{"formula": "trigonal SnCdAg₂", "sg": "P3m1", "case": "(101̄0) plane strained biaxially by +3%", "xc": "PBEsol", "density of states within about 0.2 eV of the Fermi energy [states/eV per atom]": 0.352, "average v_F [10⁵ m/s]": 9.335}
{"formula": "GeBi3SbTe7", "sg": "P3m1", "case": "+2.4% biaxial strain in the (0001) plane", "xc": "r2SCAN+rVV10", "hole conductivity effective mass (directional harmonic mean) [mₑ]": 0.121, "energy difference ΔE with respect to the unstrained lattice [meV per atom]": 8.138, "mean in-plane normal stress in the tension-positive convention [GPa]": 1.623}
{"formula": "Pt7Cu", "sg": "Fm-3m", "xc": "PBE", "density of states within about 0.2 eV of the Fermi energy [states/eV per atom]": 1.266}
{"formula": "SrZrSe3", "sg": "P63/mmc", "case": "at 0.5 GPa", "xc": "RPBE", "remark": "doubtful", "density of states within about 0.2 eV of the Fermi energy [states/eV per atom]": 0.194}
{"formula": "MnSeTe", "sg": "P21/c", "xc": "PET-OMat-S (machine-learned potential)", "lowest ω_opt(Γ) (< 0 if imaginary) [cm^-1]": -213.3}
{"formula": "orthorhombic TiWS₄", "sg": "Imma", "case": "under 5 GPa pressure", "xc": "PBEsol", "V/N [Å3/atom]": 16.5}
{"formula": "β-Si3N4", "sg": "P63/m", "case": "-1% biaxial strain in the (10-10) plane", "xc": "PBE", "computed E_gap [eV]": 4.25, "lab value": "unstrained Si3N4 (amorphous): band gap 5.0 eV (stoichiometric)"}
{"formula": "cubic ReMg₄N₄", "sg": "P4̄3m", "xc": "MACE-MPA-0 (machine-learned potential)", "remark": "without LO-TO splitting", "highest Γ-point phonon frequency [cm^-1]": 526}
{"formula": "monoclinic PdAs₆H₁₂O₄", "sg": "C2/m", "xc": "revTPSS", "computed minimum direct band gap [eV]": 1.244}
{"formula": "cubic ZnReTaHf", "sg": "F4̄3m", "xc": "PBEsol", "V/N [Å3/atom]": 16.5}
{"formula": "hexagonal Ta₂VN₃", "sg": "P6̄m2", "xc": "SevenNet-0 (machine-learned potential)", "Hill shear modulus [GPa]": 120.9, "Young's modulus (Voigt–Reuss–Hill average) [GPa]": 322.9, "c11 [GPa]": 532.4, "c12 [GPa]": 265.7, "c13 [GPa]": 163.6, "c33 [GPa]": 691.8}
{"formula": "GaLu3O6", "sg": "R3", "xc": "PBEsol", "formation energy from the elements [eV/atom]": -3.14}